{"formula": "orthorhombic K2TeOF4", "sg": "Cmcm", "xc": "r2SCAN", "K 3p electron count per atom (filled states)": 6.0, "occupied K 3p band center relative to the valence band maximum [eV]": -10.96, "Te 5s electron count per atom (filled states)": 1.4, "occupied Te 5s band center relative to the valence band maximum [eV]": -7.10, "Te 5p electron count per atom (filled states)": 1.7, "occupied Te 5p band center relative to the valence band maximum [eV]": -3.70}
{"formula": "tetragonal MgRhCu2", "sg": "P4/mmm", "xc": "r2SCAN", "Rh 4d electron count per atom (filled states)": 8.8, "barycentre of the filled part of the Rh 4d band referenced to the Fermi energy [eV]": -2.04, "Cu 3d electron count per atom (filled states)": 9.8, "barycentre of the filled part of the Cu 3d band referenced to the Fermi energy [eV]": -2.67}
{"formula": "triclinic C9H10ClCuNO3P", "sg": "P-1", "xc": "r2SCAN+rVV10", "Cl 3p electron count per atom (filled states)": 5.6, "occupied Cl 3p band center relative to the valence band maximum [eV]": -2.76}
{"formula": "orthorhombic CePd2Si", "sg": "Pnma", "xc": "r2SCAN", "Si 3p electron count per atom (filled states)": 2.9, "barycentre of the filled part of the Si 3p band referenced to the Fermi energy [eV]": -3.29}
{"formula": "tetragonal RaSr3Br8", "sg": "I4/mmm", "xc": "r2SCAN+rVV10", "Br 4p electron count per atom (filled states)": 5.8, "occupied Br 4p band center relative to the valence band maximum [eV]": -1.33}
{"formula": "rhombohedral Sc2Mg2Cu3", "sg": "R-3m", "xc": "r2SCAN", "Sc 3d electron count per atom (filled states)": 2.1, "barycentre of the filled part of the Sc 3d band referenced to the Fermi energy [eV]": -1.92, "Cu 3d electron count per atom (filled states)": 9.7, "barycentre of the filled part of the Cu 3d band referenced to the Fermi energy [eV]": -3.48}
{"formula": "cubic Ba2SrRuO6", "sg": "Fm-3m", "xc": "r2SCAN", "Ba 5p electron count per atom (filled states)": 5.9, "barycentre of the filled part of the Ba 5p band referenced to the Fermi energy [eV]": -11.86, "Ru 4d electron count per atom (filled states)": 5.3, "barycentre of the filled part of the Ru 4d band referenced to the Fermi energy [eV]": -4.89, "O 2p electron count per atom (filled states)": 5.1, "barycentre of the filled part of the O 2p band referenced to the Fermi energy [eV]": -2.42}
{"formula": "CaIn2As2", "sg": "R-3m", "xc": "r2SCAN+rVV10", "In 5s electron count per atom (filled states)": 1.1, "occupied In 5s band center relative to the valence band maximum [eV]": -6.35, "In 5p electron count per atom (filled states)": 1.8, "As 4s electron count per atom (filled states)": 1.6, "occupied As 4s band center relative to the valence band maximum [eV]": -11.31, "As 4p electron count per atom (filled states)": 4.2}